Calculated properties

According to HSE06-D3(BJ)//r²SCAN+rVV10 with a CCSD(T) cluster correction, the etch step (*O)3Si(OH) + HF(g) + HF(g) → (*O)2SiF(OH) + *OH + HF(g) (HF breaking the Si-O back bond, with a second HF as the proton's relay) on α-quartz SiO2(10-10) with 7.6 vicinal silanols per nm² (1.31 nm² cell) (remark: not checked against measurements) has a co-adsorption energy of both molecules before reaction (negative if bound) of -1.05 eV, a reaction energy (from the separated reactants to the separated products) of 1.58 eV and a reaction energy (from the separated reactants to the adsorbed products, before desorption) of 0.91 eV.